## FeInZrS3 (Cmcm)
r²SCAN results
saturation magnetic polarisation Js: 0.27 T
spin polarization at the Fermi level: -100 %

## Os2PuSi2 (I4/mmm, No. 139)
r²SCAN results
saturation magnetic polarisation Js: 0.76 T
spin polarization at the Fermi level: 8 %

## Rb3Ce3TiS8 (R-3m)
r²SCAN+rVV10 results
saturation magnetic polarisation Js: 0.079 T
spin polarization at the Fermi level: 100 %

## dichromium pentoxide (Cr2O5) (P212121, No. 19)
r²SCAN+U results
saturation magnetic polarisation Js: 0.24 T